DFT results

monoclinic Mn₂PBr (No. 8), uniaxial strain ε = +1% along [100] by PET-OMat-S (machine-learned potential) (remark: doubtful: it relaxed to a cell whose proportions differ from the given one's by over 8%) → strain energy 0.261 meV/atom, uniaxial tensile stress (negative in compression) 0.459 GPa
InGaN2 (P3m1), +2.4% uniaxial strain along [1-100], other dimensions held by PBE → strain energy 5.430 meV/atom, uniaxial tensile stress (negative in compression) 5.312 GPa